Computed values

formula	space group	method	remark	formation energy [eV per atom]
TiSiC2	R3m	PET-MAD-S 1.6 (machine-learned potential)	-	-0.22
tetragonal AgBiO2	P4mm	GGA-PBE	doubtful: it includes the strain energy of another functional's geometry	-0.52
cubic ordered Sn0.125Si0.875	P-43m	GGA-PBEsol	-	0.07
rhombohedral ordered PbS0.5Se0.5	R-3m	PET-MAD-S 1.6 (machine-learned potential)	-	-0.69
trigonal YScInN3	P3m1	GGA-PBE	-	-1.12
orthorhombic LiAuS	Fddd	MACE-MPA-0 (machine-learned potential)	-	-0.73
trigonal Ga2AlPAs2	P3m1	PET-MAD-S 1.6 (machine-learned potential)	-	-0.53
Sn3GeSi2N8	C2	GGA-PBE	doubtful	-0.13
rhombohedral SrAl2HfO6	R32	GGA-PBEsol	-	-3.14
Fe2CoPt2	I4mm	LDA	doubtful: it includes the strain energy of another functional's geometry	-0.06
cubic ordered TiHg0.5Cd0.5	Fm-3m	GGA-PBE	-	0.05
hexagonal KSr2AsI2	P-6m2	GGA-PBEsol	-	-1.46